With DFT (PBEsol), we obtain for triclinic Cs2Ag2HfSe3S (P1) (remark: doubtful) a mh* (harmonic average over directions) of 0.802 mₑ. Calculations on triclinic As4S7 (P-1) with HLE17 yield an electron effective mass of 0.52 mₑ. With PET-OMat-S (machine-learned potential), we obtain for Zr4InSiN2 (P-6m2) a lowest optical phonon frequency at Γ (imaginary shown as negative) of 69.92 cm-1. Calculations on K3O4F (I4/mmm) with DFT (PBEsol) yield a formation energy per atom of -1.28 eV/atom.